DFT results

Compound	Space group	Case	Functional	Remark	Result
CH3OH/Ir(100)	-	-	detailed balance with unit sticking on rev-vdW-DF2	this method missed its lab check on binding energies	log10 of the desorption rate constant in s⁻¹ (200 °C) 8.8; log10 of the desorption rate constant in s⁻¹ (300 °C) 10.0; log10 of the desorption rate constant in s⁻¹ (400 °C) 10.8
crystalline CaF2	Fm-3m	etch reaction CaF2(s) + 2 pyridine(g) → CaF2(py)2(g) (py = pyridine)	rev-vdW-DF2//r2SCAN+rVV10	only r2SCAN+rVV10 has a lab check's verdict	overall reaction energy per atom removed 2.20 eV
substitutional Sb at the Si site 0.4 Å below the Sc-terminated ScSi(010) surface	-	axes c < a < b, Sb relaxes off the site	r2SCAN+rVV10 on rescaled rev-vdW-DF2 geometries	the same calculation in rev-vdW-DF2 missed its lab check on pure metals; run without spin, though it may be magnetic	substitution energy (Sb taken from gaseous SbH3 minus 3/2 H2, Si returned to solid Si) -1.58 eV
orthorhombic antipolar ZrO2 (space group No. 61, Pbca) containing thulium on 6.25% of its cation sites and charge-balancing oxygen vacancies on 1.56% of its O sites	-	stress-free, one quasi-random Zr30Tm2O63 cell	r2SCAN+rVV10	not checked against measurements; 4f levels left out	calculated band gap (counting any defect levels) 3.8 eV
amorphous In-Zn oxide (In:Zn = 2:1)	-	O atom (neighbours In at 2.04 Å (which has 4 O), In at 2.10 Å (5 O), In at 2.34 Å (5 O), In at 2.47 Å (6 O); 2.39 Å from the defect) at an O vacancy (charge +2; the missing O was bonded to 3 In and 1 Zn; nearest metals In at 2.3 Å, In at 2.3 Å, In at 2.6 Å, Zn at 2.7 Å and In at 3.3 Å)	LAK ΔSCF on r2SCAN geometries	not checked against measurements; a learned potential made the glass; includes a lasting rearrangement of the glass; without the cell's charged background, about 0.2 eV higher per unit of positive charge	core-level O 1s binding-energy shift (relative to its element's mean in the defect-free film) 0.41 eV
ZnO(0001) (wurtzite, hydroxylated, 5.6 bridging OH/nm²)	-	surface O atom (bonded to H and Zn, and to Si of the adsorbate; donating an H bond to O; 0.7 Å above the adsorbate-free surface's top heavy atom) beside intact adsorbed SiH2Cl2, coverage 0.92 per nm²	PBEsol ΔSCF on r2SCAN+rVV10 geometries	its lab check passed, but had no case like this; the slab has an unscreened polarization field; the slab's own field lowers the top's lines by roughly 0.2 eV against the substrate's; at best metastable, as a reacted form is lower; a bond of the surface opens	core-level O 1s binding energy (from the vacuum level of the adsorbate-free surface, calibrated to one measured line) 534.91 eV; core-level O 1s binding-energy shift (relative to the substrate's own line) 1.39 eV
isolated Mg adatom on Mo(211)	-	-	transition-state theory on RPBE with r2SCAN+rVV10's prefactor	the same calculation in r2SCAN+rVV10 missed its lab check on barriers	rate per path of hopping in the second easiest direction (25 °C) 3.4e-05 s⁻¹; rate per path of hopping in the second easiest direction (100 °C) 0.11 s⁻¹; rate per path of hopping in the second easiest direction (250 °C) 1000 s⁻¹; rate per path of hopping in the second easiest direction (400 °C) 170000 s⁻¹
Si(OSiH3)(OH)F-OSiH3 cluster model of SiO2 at the second transition state of silicon–oxygen bond scission by H2PO4⁻ in aqueous medium	-	3 further explicit waters, etchant at 1 mol/L, associative path; at this point: Si-O breaks and H transfer	B3LYP-D4/C-PCM	-	Si-O distance (bond to the leaving group) 1.926 Å; magnitude of the imaginary frequency 324 cm-1
rock-salt PbSe	Fm-3m	Mo interstitial (Mo_i)	DD-RSH-CAM	a lower state may be missing; this method missed its lab check on levels	zero phonon line (hole capture at charge +2) 0.33 eV; relaxation energy (hole capture at charge +2) 0.30 eV; mean phonon energy (hole capture at charge +2) 11 meV; lower bound on the Huang Rhys factor (hole capture at charge +2) 27.1; classical barrier to nonradiative capture (hole capture at charge +2) 0.00 eV
amorphous indium-zinc oxide (1:5 In:Zn)	-	Zn atom (bonded to 4 O; 2.31 Å from the defect) at interstitial H (charge +1; as a hydroxyl; nearest metals Zn at 2.3 Å, Zn at 2.3 Å, Zn at 2.6 Å, Zn at 2.6 Å and Zn at 2.7 Å)	r²SCAN	not checked against measurements; a learned potential made the glass; without the cell's charged background, about 0.2 eV higher per unit of positive charge; with the core hole its sign may differ	initial-state Zn 1s binding-energy shift (relative to its element's mean in the defect-free film) 0.04 eV; initial-state Zn 1s binding-energy shift (relative to the same atom without the defect) 0.14 eV
wurtzite GaN	P63mc	Ga-site Ca paired with a Ga self-interstitial (Ca_Ga–Ga_i), charge +2, atom: Ga with 4 N at 1.85 to 2.10 Å, 1 Ca at 2.51 Å and 3 Ga at 2.57 to 2.67 Å, part of the defect	PBEsol ΔSCF on r2SCAN geometries	such values missed their lab check, which had only other elements	core-level Ga 2p binding-energy shift (relative to the perfect crystal) 1.64 eV
fluorinated monoclinic HfO2(-111), with 18.3 F per nm²	-	reaction Hf* + 4 F* + 4 Ga(NMe2)3(g) → Hf vacancy + Hf(NMe2)4(g) + 4 GaF(NMe2)2(g) at a top Hf atom (originally bonded to 6 F; already out on the surface, 6.3 Å from its lattice site), in a rebuilt form of the surface, 1.31 nm² cell	r2SCAN+rVV10	this method missed its lab check on which materials etch; the surface has many rebuilt forms, and lower ones may exist; the surface is metastable, as it has a lower form	overall reaction energy per atom removed 4.43 eV
Ge(100)-(2×1), with one SH and one H on each dimer, and every SH on the same side of the row	-	band of the bend of GeH bonded to three Ge (8 modes per cell) at the reacting site after the step S-H* + HfCl4 → S-HfCl3* + HCl, 1.3 nm² cell	r2SCAN+rVV10	the product may have lower forms	harmonic wavenumber (intensity-weighted mean) 556 cm-1; harmonic wavenumber with D in place of H 396 cm-1
joint HF–H3PO4 attack on the Si-O bond of Si(OH)F2-OH in water	-	3 further explicit waters, etchant at 1 mol/L, its parts already together, associative path	r2SCAN-D4/SMD//B3LYP-D4	this method missed its lab check; the change with temperature is unreliable	log10 of the Eyring rate per bond in s⁻¹ (80 °C, 1 mol/L of preassociated etchant) 7.5; log10 of the Eyring rate per bond in s⁻¹ (160 °C, 1 mol/L of preassociated etchant) 6.6
isolated Fe adatom at the B-type step (triangular microfacet) on Ag(111)	-	-	RPBE	the same calculation in r2SCAN+rVV10 missed its lab check on metal adatoms	adsorption energy at the step's foot, from the free atom (negative if bound) -2.420 eV
amorphous gallium-zinc oxide (1:1 Ga:Zn)	-	O atom (bonded to 2 Ga and 1 Zn; 3.18 Å from the defect) at an O vacancy (charge 0; the missing O was bonded to 1 Ga and 2 Zn; nearest metals Ga at 1.4 Å, Zn at 1.5 Å, Zn at 1.8 Å, Ga at 3.3 Å and Ga at 3.4 Å)	HSE06 on r2SCAN geometries	such values missed their lab check; a learned potential made the glass	quadrupole coupling C_Q of ¹⁷O 4.33 MHz
amorphous HfO2 with 6.7 F per nm²	-	ligand transfer F* + SiCl3(CH3) → Cl* + SiFCl2(CH3), which hands Cl to a top Hf atom (originally bonded to 5 F and 1 O), 1.19 nm² cell	RPBE//r2SCAN+rVV10	not checked against measurements; one patch of a glass that a learned potential made; the surface is metastable, as it has a lower form	adsorption energy before reaction (negative if bound) 0.32 eV; reaction energy (from the separated reactants to the separated products) -0.15 eV; reaction energy (from the separated reactants to the adsorbed products, before desorption) 0.40 eV; desorption energy of the gaseous product -0.55 eV
α-cristobalite SiO2(101) with 4.9 single silanols per nm²	-	band of the Si-O stretch of OH bonded to Si (2 modes per cell) at the reacting site after the step O-HfCl3* + NH3 → O-HfCl2(NH2)* + HCl (earlier: HfCl4 binds at O-H and loses Cl as HCl), 1.6 nm² cell	rev-vdW-DF2	the product may have lower forms	mean length of the stretching bonds 1.625 Å
F/NH-terminated β-Si3N4(0001) (6.0 F/nm², 6.0 NH/nm²)	-	etch step (*N)2(*NH)SiF + HF(g) + NH3(g) → (*N)(*NH)SiF2 + *NH + NH3(g) (HF breaking the Si-N back bond (to *N), with NH3 as the proton's relay), 1.50 nm² cell	RPBE//r2SCAN+rVV10	r2SCAN+rVV10 missed its lab check on barriers	activation barrier (from the adsorbed state) 1.39 eV; transition-state energy (relative to the separated reactants) 0.84 eV
O-vacancy defect near the interface of an amorphous ZrO2 film on amorphous Al2O3	-	1.8 Å into the amorphous ZrO2 from interface 1, total charge 0, reaction: the O vacancy + H2 → 2 H on its cations	r2SCAN+rVV10	one path at one site in one model; not checked against measurements	energy of the final state relative to the neutral site alone and H2 in the gas -0.99 eV
Co	P63/mmc	step running along the [-12-10] direction on the (10-10) facet, unreconstructed, terrace ending in a close pair of planes, one layer high, from the vicinal (40-41) surface with terraces 15.8 Å wide, second lowest-energy edge termination in PBEsol, whose least coordinated atom is Co with 6 neighbours	PBEsol	the same calculation in r2SCAN+rVV10 missed its lab check	step formation energy per period 685 meV; step formation energy per length 279.1 meV/Å
zinc-blende InP	F-43m	interstitial In, net spin 0 μB at charge +3 and 1 μB at charge +2	HSE06 + one-dimensional multiphonon theory	other routes probably dominate; depends on where the coupling is taken; such values missed their lab check badly, and real capture can be far faster	direct multiphonon capture cross-section at 300 K (hole capture at charge +2) 3.4e-23 cm²; direct multiphonon capture cross-section at 450 K (hole capture at charge +2) 2.7e-22 cm²; direct multiphonon capture coefficient at 300 K (hole capture at charge +2) 4.8e-16 cm³/s; activation energy of the capture cross-section near 300 K (hole capture at charge +2) 0.14 eV
fluorinated anatase TiO2 (101), terminal F density 5.2 nm⁻², bridging F density 5.2 nm⁻²	-	C atom (bonded to H and 2 C; one of 3 alike) of intact adsorbed pyridine, coverage 0.86 per nm²	PBEsol ΔSCF on r2SCAN+rVV10 geometries	not checked against measurements	core-level C 1s binding-energy shift (relative to C bonded to H and 2 C in gaseous pyridine, a mean over 3 such atoms) 0.60 eV
Ti2N	P42/mnm	He interstitial migration, in the slowest direction, within the (001) plane	r2SCAN + harmonic transition-state theory	not checked against measurements; in at least one functional the barrier is too small to resolve; rough, as the barrier is comparable to kT	log10 of the diffusivity in m²/s (100 °C) -14.4; log10 of the diffusivity in m²/s (400 °C) -11.2; log10 of the diffusivity in m²/s (800 °C) -9.8; activation energy of diffusion (Arrhenius slope at 400 °C) 0.53 eV; log10 of the diffusion prefactor D0 in m²/s (400 °C) -7.3
Si(OSiH3)(OH)2-OH + HF2⁻ + NH4⁺ reaction (aqueous, Si-O cleavage, SiO2 cluster model)	-	3 further explicit waters, etchant at 1 mol/L, its parts already together, associative path	LC-ωPBE-D3(BJ)/SMD//B3LYP-D4	this method missed its lab check; the vibrations don't confirm a saddle	Gibbs energy of the second transition state relative to the separated reactants (H transfer, 25 °C) 36.0 kJ/mol
the gas-phase dissociative ionization e⁻ + Bi(NMe2)3 → Bi(NMe2)2 + NMe2⁺ (rearranged) + 2 e⁻	-	-	PBE0-D3(BJ)//ωB97X-D3(BJ)	not checked against measurements	thermochemical threshold energy at 0 K 7.73 eV
O-deficient, Ba-doped monoclinic HfO2 (P21/c), 6.25% of cation sites holding Ba and 3.12% of O sites empty for charge neutrality	-	clamped to the polar phase's (001) plane at -2% biaxial strain, in its own lowest orientation, one quasi-random Hf30Ba2O62 cell	LDA	not checked against measurements; the monoclinic phase is strongly distorted	shortest edge of the pseudocubic cell 4.873 Å; middle edge of the pseudocubic cell 5.121 Å; longest edge of the pseudocubic cell 5.390 Å
gas-phase dissociation SbCl2(OiPr)⁻ → SbCl2⁻ + OiPr	-	-	ωB97M-V//ωB97X-D3(BJ)	not checked against measurements; a ground state's spin is unsure	dissociation energy at 0 K 2.77 eV
zero-bias junction of FE ZrO2(001) (Pca2_1) with Ti-terminated TiN(111) on both sides	-	8 cation planes thick, rock-salt TiN strained to fit the film, abrupt single-domain model, polarization counted from cubic fluorite, with 1/2 O removed and 1/2 N added for each outermost cation at its top interface, at the bottom electrode	LDA on r2SCAN+rVV10 geometries	the same calculation in r2SCAN+rVV10 missed its lab check; a band edge is near the Fermi level in r2SCAN+rVV10, so carriers may spill into the film; electrons in the film probably pin an interface's barrier; includes any change in the interface's bonding	change in the electron barrier on polarization switching (pointing away from the electrode minus toward it) 0.47 eV
amorphous In-Ga-Zn oxide (In:Ga:Zn = 2:1:3)	-	O atom (bonded to 2 Ga and 2 Zn; 2.51 Å from the defect) at an O vacancy holding one H (charge -1; as H on metal; the missing O was bonded to 1 In, 1 Ga and 1 Zn; nearest metals Zn at 1.7 Å, Ga at 1.7 Å, In at 2.3 Å, In at 2.8 Å and Zn at 3.2 Å)	r²SCAN	such values missed their lab check; a learned potential made the glass; it may ionize in a larger cell; metals trap two of the electrons, and in HSE06 such forms are almost never as stable as charge +1	quadrupole coupling C_Q of ¹⁷O 1.36 MHz; field-gradient asymmetry η 0.80
gas-phase reaction MoH2Cp2 + cyclo[CH2SiH2CH2SiH2] → MoH(CH2SiH2CH2SiH3)Cp2	-	second reactant: a molecular model of a carbosilane ring of two Si; surface modeled: a low-k organosilicate	transition-state theory with Eckart tunneling on PBE0-D3(BJ)//ωB97X-D3(BJ)	not checked against measurements	log10 of the rate constant in cm³ molecule⁻¹ s⁻¹ (100 °C, high-pressure limit) -48.1; log10 of the rate constant in cm³ molecule⁻¹ s⁻¹ (200 °C, high-pressure limit) -41.0; log10 of the rate constant in cm³ molecule⁻¹ s⁻¹ (300 °C, high-pressure limit) -36.3; log10 of the rate constant in cm³ molecule⁻¹ s⁻¹ (400 °C, high-pressure limit) -33.0
SiC	F-43m	interstitial Li at the perfect screw dislocation, Burgers vector 1/2⟨110⟩, line along ⟨110⟩, core structure: glide set, reconstructed with a double period, one defect per 12.3 Å of line	r²SCAN	-	distance from Li to its nearest atom (at the core, charge +1) 1.93 Å; Löwdin charge of Li (at the core, charge +1) 0.79 e; distance of its best site from the core's centre (charge +1) 1.4 Å; excess Voronoi volume of its best site in the clean core (charge +1) 2.7 %